compound; system; method; remark; result
wurtzite AlN with 16.7% Mg and 16.7% Ti on the cation sublattice; (0001) monodomain film, in-plane biaxial strain 0%, a single quasi-random Al32Mg8Ti8N48 configuration; LDA; not checked against measurements; "piezoelectric constant e33 2.11 C/m²; piezoelectric constant e31 -0.66 C/m²; piezoelectric constant e15 -0.27 C/m²; piezoelectric constant e31,f of a clamped film -1.78 C/m²"
Al,F-codoped polar orthorhombic HfO2 (Pca2₁) with Al on 12.5% of cation sites and F on 6.25% of anion sites; unstressed, one Hf28Al4O60F4 special quasi-random structure, single-domain, long axis labelled 1, positive 3 along the polarization relative to the fluorite parent phase; HSE06; "not checked against measurements; a more distorted form of the stress-free polar phase is lower"; "piezoelectric constant e33 -2.24 C/m²; piezoelectric constant e31 -3.95 C/m²; piezoelectric constant e32 -1.92 C/m²; piezoelectric constant e15 -0.84 C/m²; piezoelectric constant e24 0.26 C/m²"
wurtzite AlN with 4.17% Ca and 4.17% Si on the cation sublattice; 0 GPa, Al44Ca2Si2N48 quasirandom supercell, single configuration, one polar domain; LDA; not checked against measurements; "piezoelectric constant e33 1.62 C/m²; piezoelectric constant e31 -0.64 C/m²; piezoelectric constant e15 -0.39 C/m²; piezoelectric constant e31,f of a clamped film -1.18 C/m²"
Al0.75Sc0.25N (wurtzite), La content 2.08% of cation sites; 0 GPa, Al35Sc12LaN48 quasirandom supercell, single configuration, one polar domain; LDA; not checked against measurements; "piezoelectric constant e33 2.46 C/m²; piezoelectric constant e31 -0.76 C/m²; piezoelectric constant e15 -0.37 C/m²; piezoelectric constant e31,f of a clamped film -2.17 C/m²"
polar orthorhombic (Pca21) Hf0.5Zr0.5O2 with Al on 18.8% of the cation sites and compensating vacancies on 4.69% of the O sites; stress-free, one quasi-random Hf13Zr13Al6O61 cell, single domain, axis 1 the long one and 3 along the polarization as counted from fluorite; PBEsol; not checked against measurements; "piezoelectric constant e33 -1.42 C/m²; piezoelectric constant e31 -0.68 C/m²; piezoelectric constant e32 -0.88 C/m²; piezoelectric constant e15 -0.01 C/m²; piezoelectric constant e24 0.46 C/m²"
vacancy-compensated Dy-doped Pca2₁ Hf0.5Zr0.5O2, Dy on 18.8% of cation sites and vacancies on 4.69% of O sites; unstressed, one Hf13Zr13Dy6O61 special quasi-random structure, single-domain, long axis labelled 1, positive 3 along the polarization relative to the fluorite parent phase; r²SCAN; "not checked against measurements; the polar phase is strongly distorted; a more distorted form of the stress-free polar phase is lower; functionals disagree widely"; piezoelectric constant e33 -0.31 C/m²
wurtzite GaN with Zn on 8.33% of the cation sites and Ge on 8.33% of the cation sites; stress-free, one quasi-random Ga40Zn4Ge4N48 cell, single domain; r2SCAN+rVV10; not checked against measurements; "piezoelectric constant e33 0.76 C/m²; piezoelectric constant e31 -0.44 C/m²; piezoelectric constant e15 -0.30 C/m²; piezoelectric constant e31,f of a clamped film -0.63 C/m²"
HfO2:(La,Ta) in the polar Pca2₁ phase, on 6.25% and 6.25% of cation sites respectively; unstressed, one Hf28La2Ta2O64 special quasi-random structure, single-domain, long axis labelled 1, positive 3 along the polarization relative to the fluorite parent phase; PBEsol; not checked against measurements; "piezoelectric constant e33 -1.49 C/m²; piezoelectric constant e31 -1.75 C/m²; piezoelectric constant e32 -1.39 C/m²; piezoelectric constant e15 -0.24 C/m²; piezoelectric constant e24 0.71 C/m²"
polar orthorhombic (Pca21) ZrO2 with Sc on 12.5% of the cation sites and F on 6.25% of the anion sites; stress-free, one quasi-random Zr28Sc4O60F4 cell, single domain, axis 1 the long one and 3 along the polarization as counted from fluorite; r²SCAN; not checked against measurements; "piezoelectric constant e33 -1.17 C/m²; piezoelectric constant e31 -1.70 C/m²; piezoelectric constant e32 -1.67 C/m²; piezoelectric constant e15 -0.33 C/m²; piezoelectric constant e24 0.58 C/m²"
AlN (wurtzite), Lu content 33.3% of cation sites; (0001) monodomain film, in-plane biaxial strain -3%, a single quasi-random Al32Lu16N48 configuration; PBEsol; not checked against measurements; "piezoelectric constant e33 1.36 C/m²; piezoelectric constant e31 -0.74 C/m²; piezoelectric constant e15 -0.57 C/m²; piezoelectric constant e31,f of a clamped film -1.39 C/m²"
vacancy-compensated Cr-doped Pca2₁ ZrO2, Cr on 6.25% of cation sites and vacancies on 1.56% of O sites; unstressed, one Zr30Cr2O63 special quasi-random structure, single-domain, long axis labelled 1, positive 3 along the polarization relative to the fluorite parent phase; r2SCAN+rVV10; not checked against measurements; "piezoelectric constant e33 -1.70 C/m²; piezoelectric constant e31 -1.29 C/m²; piezoelectric constant e32 -1.60 C/m²; piezoelectric constant e15 -0.18 C/m²; piezoelectric constant e24 0.64 C/m²"
vacancy-compensated Gd-doped Pca2₁ ZrO2, Gd on 6.25% of cation sites and vacancies on 1.56% of O sites; biaxially strained (+1%) (111) film, one Zr30Gd2O63 special quasi-random supercell, monodomain state, direction 1 the long axis and direction 3 the polar axis, with P measured from fluorite; r2SCAN+rVV10; not checked against measurements; "piezoelectric constant e33 -0.86 C/m²; piezoelectric constant e31 -1.05 C/m²; piezoelectric constant e32 -1.69 C/m²; piezoelectric constant e15 -0.06 C/m²; piezoelectric constant e24 0.86 C/m²"
wurtzite Al0.75Sc0.25N with Zr on 6.25% of the cation sites and compensating vacancies on 2.08% of the cation sites; (0001) film at 0% biaxial strain, one quasi-random Al32Sc12Zr3N48 cell, single domain; r2SCAN+rVV10; not checked against measurements; "piezoelectric constant e33 2.69 C/m²; piezoelectric constant e31 -0.67 C/m²; piezoelectric constant e15 -0.22 C/m²; piezoelectric constant e31,f of a clamped film -2.22 C/m²"
wurtzite polymorph of ZnO; biaxially strained (+1%) (0001) film, monodomain state; r²SCAN; not checked against measurements; "piezoelectric constant e33 1.40 C/m²; piezoelectric constant e31 -0.56 C/m²; piezoelectric constant e15 -0.46 C/m²; piezoelectric constant e31,f of a clamped film -1.32 C/m²"
wurtzite GaN with Ca on 4.17% of the cation sites and Nb on 2.08% of the cation sites; stress-free, one quasi-random Ga45Ca2NbN48 cell, single domain; LDA; not checked against measurements; "piezoelectric constant e33 0.90 C/m²; piezoelectric constant e31 -0.46 C/m²; piezoelectric constant e15 -0.32 C/m²; piezoelectric constant e31,f of a clamped film -0.73 C/m²"
GaN (wurtzite), Sc content 45.8% of cation sites; 0 GPa, Ga26Sc22N48 quasirandom supercell, single configuration, one polar domain; LDA; not checked against measurements; "piezoelectric constant e33 2.40 C/m²; piezoelectric constant e31 -0.62 C/m²; piezoelectric constant e15 -0.24 C/m²; piezoelectric constant e31,f of a clamped film -2.49 C/m²"
polar orthorhombic (Pca21) Hf0.5Zr0.5O2 with Gd on 12.5% of the cation sites and Ta on 12.5% of the cation sites; stress-free, one quasi-random Hf12Zr12Gd4Ta4O64 cell, single domain, axis 1 the long one and 3 along the polarization as counted from fluorite; LDA; not checked against measurements; "piezoelectric constant e33 -1.87 C/m²; piezoelectric constant e31 -1.46 C/m²; piezoelectric constant e32 -1.59 C/m²; piezoelectric constant e15 -0.18 C/m²; piezoelectric constant e24 0.81 C/m²"
wurtzite GaN with germanium substituted on 18.8% of cation sites and a compensating cation-vacancy concentration of 6.25% of cation sites; 0 GPa, Ga36Ge9N48 quasirandom supercell, single configuration, one polar domain; PBEsol; not checked against measurements; "piezoelectric constant e33 0.75 C/m²; piezoelectric constant e31 -0.42 C/m²; piezoelectric constant e15 -0.29 C/m²; piezoelectric constant e31,f of a clamped film -0.60 C/m²"
GaN (wurtzite), Y content 16.7% of cation sites; (0001) monodomain film, in-plane biaxial strain -1%, a single quasi-random Ga40Y8N48 configuration; LDA; not checked against measurements; "piezoelectric constant e33 1.18 C/m²; piezoelectric constant e31 -0.67 C/m²; piezoelectric constant e15 -0.44 C/m²; piezoelectric constant e31,f of a clamped film -1.15 C/m²"
polar orthorhombic (Pca21) Hf0.5Zr0.5O2 with Ce on 6.25% of the cation sites; biaxially strained (+2%) (111) film, one Hf15Zr15Ce2O64 special quasi-random supercell, monodomain state, direction 1 the long axis and direction 3 the polar axis, with P measured from fluorite; PBEsol; not checked against measurements; "piezoelectric constant e33 -1.44 C/m²; piezoelectric constant e31 -2.31 C/m²; piezoelectric constant e32 -1.79 C/m²; piezoelectric constant e15 -0.36 C/m²; piezoelectric constant e24 0.74 C/m²"
vacancy-compensated Y-doped Pca2₁ ZrO2, Y on 6.25% of cation sites and vacancies on 1.56% of O sites; biaxially strained (-2%) (001) film, one Zr30Y2O63 special quasi-random supercell, monodomain state, direction 1 the long axis and direction 3 the polar axis, with P measured from fluorite; r²SCAN; "not checked against measurements; functionals disagree widely"; piezoelectric constant e33 -0.68 C/m²
polar orthorhombic (Pca21) Hf0.5Zr0.5O2 with Ba on 3.12% of the cation sites and compensating vacancies on 1.56% of the O sites; (001) film at +2% biaxial strain, one quasi-random Zr16Hf15BaO63 cell, single domain, axis 1 the long one and 3 along the polarization as counted from fluorite; LDA; not checked against measurements; "piezoelectric constant e33 -2.14 C/m²; piezoelectric constant e31 -2.23 C/m²; piezoelectric constant e32 -1.92 C/m²; piezoelectric constant e15 -0.45 C/m²; piezoelectric constant e24 0.50 C/m²"
wurtzite AlN with 8.33% Mg and 8.33% Zr on the cation sublattice; (0001) monodomain film, in-plane biaxial strain -1%, a single quasi-random Al40Mg4Zr4N48 configuration; r²SCAN; not checked against measurements; "piezoelectric constant e33 1.64 C/m²; piezoelectric constant e31 -0.70 C/m²; piezoelectric constant e15 -0.39 C/m²; piezoelectric constant e31,f of a clamped film -1.27 C/m²"
vacancy-compensated Nd-doped Pca2₁ ZrO2, Nd on 6.25% of cation sites and vacancies on 1.56% of O sites; biaxially strained (0%) (111) film, one Zr30Nd2O63 special quasi-random supercell, monodomain state, direction 1 the long axis and direction 3 the polar axis, with P measured from fluorite; PBEsol; not checked against measurements; "piezoelectric constant e33 -1.53 C/m²; piezoelectric constant e31 -1.34 C/m²; piezoelectric constant e32 -1.74 C/m²; piezoelectric constant e15 -0.23 C/m²; piezoelectric constant e24 0.76 C/m²"